Ta-Nb-Ni-Pd compound Ta₄Nb₄Ni₃Pd [I4mm] | MACE-MPA-0 (machine-learned potential) | ΔEf: -0.19 eV atom⁻¹
LuAgSSe [R-3m], +3% biaxial strain in the (11-20) plane | r²SCAN | average volume per atom: 22.9 Å³ per atom
niobium hafnium boride NbHfB₂ [Amm2] | r²SCAN | average volume per atom: 12.1 Å³ per atom
ordered PdAl₀.₅In₁.₅ [Pn-3m] | DFT-LDA | calculated VBM–CBM gap: 0.00 eV
ScCuRhSi2 [I-4m2] | SevenNet-l3i5 (machine-learned potential) | compression modulus: 146 GPa
magnesium nickel thorium nitride MgNiTh₂N₄ [Pmm2] | GGA-PBEsol | lowest zone-center optical phonon frequency (negative if imaginary): 72.62 cm^-1
Ba2CuO3 [Immm], +0.5% uniaxial strain along [001] | r²SCAN (remark: without LO-TO splitting) | highest-frequency Γ mode without LO–TO splitting: 456 cm^-1
MgHg3ZnS5 [R3m] | HSE | ΔEf: -0.64 eV atom⁻¹
Ba4Hf3SnO12 [P4/mmm] | HSE | calculated minimum direct energy gap: 4.633 eV
lanthanum gold sulfide LaAuS₂ [P2₁/m] | PET-OMat-S (machine-learned potential) | average volume per atom: 31.6 Å³ per atom
lithium hafnium chloride (Li₂HfCl₆) [R-3] | DFT-LDA | ΔEf: -2.06 eV atom⁻¹
gallium monochloride (GaCl) [C2/m] | HSE06+D3 | lattice parameter a: 8.689 Å | b: 4.628 Å | c lattice constant: 6.289 Å | mass density: 3.042 g/cm3 | average nearest-neighbor distance ⟨dNN⟩: 2.406 Å | cell angle beta (conventional cell): 114.8 degrees
strontium cadmium phosphide SrCd₂P₂ [P-3m1] | GGA-PBEsol | lowest zone-center optical phonon frequency (negative if imaginary): 72.34 cm^-1
stannite Ag₂CoSnS₄, +1.6% biaxial strain parallel to (100) | HSE | maximum phonon frequency at Γ (simulation cell): 358.0 cm^-1 | highest spin moment of any atom: 2.596 μB | strain-induced change in total energy: 1.835 meV per atom | mean in-plane stress σ∥ (positive = tensile): 0.793 GPa
NbTa2 [Fd-3m] | HSE (remark: doubtful: the k-mesh, or the interpolation on it, may be too coarse) | mean density of states in a window of roughly ±0.4 eV centred on EF: 1.046 states/eV per atom
copper indium telluride (CuInTe₂) [Pmn2₁] | DFT-LDA (remark: doubtful: it includes the strain energy of another functional's geometry) | ΔEf: -0.16 eV atom⁻¹; vs experimental value: CuInTe2 (I-42d): formation enthalpy -107.1 kJ/mol, or -0.2775 eV/atom
La-In-Sn compound La₂In₃Sn [Cm] | PET-OMAD-S (machine-learned potential) | average volume per atom: 27.6 Å³ per atom
NbMoCN [R3m] | PET-OMat-S (machine-learned potential) | G_VRH: 109.9 GPa | aggregate Young's modulus Y (VRH): 288.2 GPa | C11: 416.5 GPa | C12: 194.2 GPa | C13: 171.8 GPa | C33: 379.4 GPa
cadmium mercury zinc selenide Cd₂HgZnSe₄ [Cm], +1.6% biaxial strain parallel to (001) | DFT-LDA | strain-induced change in total energy: 2.745 meV per atom | mean in-plane stress σ∥ (positive = tensile): 1.038 GPa
Ta-Pt compound TaPt [Pmma], uniaxial strain ε = -2% along [001] | DFT-LDA | mean density of states in a window of roughly ±0.2 eV centred on EF: 0.809 states/eV per atom | average Fermi velocity: 3.986 10⁵ m/s
MgAcGeBr [R-3m] | DD-PBE0 | calculated minimum direct energy gap: 1.629 eV
indium silicide InSi₂ [R-3m] | HSE12s | compression modulus: 56 GPa
Ti-Rh compound Ti₃Rh [Fm-3m] | LAK (remark: not the ground state; doubtful: the cells may be in different spin or electronic states, so their differences needn't come from the stated change) | ΔEf: -0.43 eV atom⁻¹
palladium tin telluride PdSnTe [F-43m] | GGA-PBEsol | calculated VBM–CBM gap: 0.00 eV
Cu₃SbS₄ [P-43m] | TM | mean density of states in a window of roughly ±0.2 eV centred on EF: 0.236 states/eV per atom
beryllium magnesium telluride BeMg₃Te₄ [Cm], uniaxial strain ε = -0.5% along [010] | DFT-LDA | calculated VBM–CBM gap: 2.13 eV
In5Ga2Sb5As2 [R3m], at 3 GPa | r²SCAN | lowest zone-center optical phonon frequency (negative if imaginary): 21.09 cm^-1
Ge2Si2C [R3m], +2.4% biaxial strain in the (0001) plane | r²SCAN (remark: without LO-TO splitting) | highest-frequency Γ mode without LO–TO splitting: 788 cm^-1
BaLa [Cmmm] | GGA-PBEsol (remark: without LO-TO splitting) | highest-frequency Γ mode without LO–TO splitting: 82 cm^-1
Hf-Zn-Cu compound Hf₂ZnCu [P4/mmm] | rMS-RPBEl | ΔEf: -0.16 eV atom⁻¹
Ca-Cu-Au-Ga compound Ca₄Cu₃AuGa₂ [Cm], +1% biaxial strain parallel to (001) | GGA-PBEsol | lowest zone-center optical phonon frequency (negative if imaginary): 59.99 cm^-1
rock-salt silver bromide | PET-OMAD-S (machine-learned potential) | compression modulus: 51 GPa; vs experimental value: bulk modulus 40.6 GPa (rock salt, 298 K, adiabatic, ultrasonic pulse)